A gain peak (mostly the Si-H stretch of SiH bonded to three Si) in the infrared difference spectrum (after less before, reacting groups only, field normal to the surface, 20 cm-1 line width) of the step SnCl4(g) → SnCl3* + Cl* (at two bonded surface atoms (bare Si and bare Si)) on H-terminated Si(110) (apart from the reaction site) (1.3 nm² cell) was studied in r2SCAN+rVV10 (remark: the product may have lower forms), where its ν̃_harm equals 2186 1/cm.